First-principles data

intermetallic AuCd in P$\bar{6}$m2, #187; revPBE; incompressibility 85 GPa
magnesium cadmium tin oxide (Mg$_{4}$CdSnO$_{6}$) in P$\bar{3}$m1, #164, on the lattice of Mg4CdZnO6; DFT (PBEsol); computed energy band gap 0.58 eV
Hg$_{3}$Mg$_{2}$SeTe$_{4}$ in Imm2, #44; PET-MAD-S 1.6 (machine-learned potential); incompressibility 39 GPa
gold bismuth sulfide (AuBiS$_{2}$) in P3m1, #156; r2SCAN meta-GGA (remark: doubtful: it includes the strain energy of another functional's geometry); E$_{form}$ 0.03 eV atom⁻¹
ordered Hf$_{0.75}$Ti$_{0.25}$O$_{2}$ in Cmmm, #65; DFT (PBE) (remark: doubtful); harmonic mean of the directional hole effective masses 0.680 mₑ
tungsten molybdenum silicide (W$_{2}$MoSi$_{6}$) in Fmmm, #69, -0.75% uniaxial strain along [001]; DFT (PBEsol) (remark: doubtful); DOS within ~0.2 eV of E$_{F}$ 0.081 states/eV per atom
iron nickel selenide (FeNi$_{2}$Se$_{4}$) in Fd$\bar{3}$m, #227, on the lattice of FeNi2S4; DFT (PBEsol); average nearest-neighbor distance 2.138 Å; average distance from the Se site to its 4 nearest neighbors 2.219 Å
calcium titanium manganese oxide (Ca$_{2}$Ti$_{2}$MnO$_{8}$) in C2/m, #12, -1% biaxial strain in the (001) plane; r2SCAN meta-GGA; largest single-site spin moment (m$_{max}$) 2.501 μ_B
Sn2CSi5 in Cmm2; PET-OMat-S (machine-learned potential); volume 20.7 Å^3/atom
orthorhombic S$_{2}$Si, -2.25% uniaxial strain along [010]; HSE06 hybrid DFT; computed direct gap E$_{g}$,dir 4.115 eV
SiO2 in P3121; DFT (PBEsol); lowest zone-centre optic mode frequency (negative when imaginary) 119.8 1/cm; mean clamped-ion dielectric constant 2.496; long-wavelength refractive index n$_{∞}$ averaged over polarisation directions 1.580; birefringence (n$_{e}$ − n$_{o}$) 0.010 [observed: electronic permittivity 2.4 (α-quartz), refractive index 1.542 (quartz, red light), size of the birefringence 0.0088 (quartz, single crystal, at 1000 nm)]
CuSn2ZnO4 in P4/nmm, on the lattice of CdSn2ZnO4; r2SCAN+D3(BJ) (remark: doubtful); net magnetization 0.04 μB/atom
intermetallic FeCo in P$\bar{6}$m2, #187; vdW-DF-C09; DOS within ~0.2 eV of E$_{F}$ 1.692 states/eV per atom; mean Fermi speed 2.592 10⁵ m/s
magnesium cadmium manganese telluride (MgCd$_{2}$Mn$_{3}$Te$_{6}$) in P4/mmm, #123, at 2 GPa; DFT (PBEsol); unit-cell parameter a 4.059 Å; c lattice constant 17.39 Å; ρ$_{calc}$ 6.835 g/cm³; average nearest-neighbor distance 2.861 Å; distance from cadmium to the closest atom in its first coordination shell 2.871 Å; distance from cadmium to the furthest atom in its first coordination sphere 2.954 Å
niobium copper silicide (Nb$_{5}$Cu$_{4}$Si$_{4}$) in I4/m, #87, -0.5% biaxial strain in the (001) plane; MACE-MPA-0 (machine-learned potential); strain-induced change in total energy 0.674 meV atom⁻¹; direction-averaged in-plane stress σ$_{ip}$ (positive for tension) -1.507 GPa
Al$_{3}$As$_{2}$P in Imm2, #44, -1% uniaxial strain along [010]; r2SCAN meta-GGA; computed direct gap E$_{g}$,dir 1.961 eV
titanium vanadium silicide (Ti$_{3}$V$_{2}$Si$_{3}$) in P6$_{3}$/mcm, #193; DFT (PBE); DOS within ~0.4 eV of E$_{F}$ 0.677 states/eV per atom
NiAl in P213, on the lattice of PtAl; DFT (PBE) (remark: without LO-TO splitting); highest-frequency Γ mode without LO–TO splitting 275 1/cm
intermetallic AuNi$_{2}$ in I4/mmm, #139, spins alternating (110) planes; DFT (PBEsol); unit-cell parameter a 2.959 Å; c lattice constant 8.602 Å; ρ$_{calc}$ 13.86 g/cm³; average nearest-neighbor distance 2.469 Å
lead titanium tin oxide (Pb$_{2}$TiSnO$_{6}$) in P4/mmm, #123; DFT-LDA (remark: doubtful: it includes the strain energy of another functional's geometry); E$_{form}$ -2.11 eV atom⁻¹
hafnium zirconium nitride (HfZr$_{2}$N$_{3}$) in P$\bar{3}$m1, #164; DFT (PBEsol); ρ$_{calc}$ 9.574 g/cm³; average nearest-neighbor distance 2.251 Å; unit-cell parameter a 3.201 Å; c lattice constant 7.877 Å; average distance from the Zr site to its 6 nearest neighbors 2.282 Å
N$_{8}$Si$_{3}$Zr$_{3}$ in R3, #146; DFT (PBE); computed direct gap E$_{g}$,dir 2.510 eV
indium scandium oxide (InScO$_{3}$) in C2/m, #12, +2% biaxial strain in the (010) plane; DFT (PBE); unit-cell parameter a 12.34 Å; cell length b 3.213 Å; c lattice constant 7.040 Å; ρ$_{calc}$ 5.141 g/cm³; average nearest-neighbor distance 2.091 Å; distance from scandium to the closest atom in its first coordination shell 2.035 Å
chromium manganese telluride (CrMnTe$_{2}$) in Pnnm, #58; PET-OMat-S (machine-learned potential); lowest zone-centre optic mode frequency (negative when imaginary) 51.92 1/cm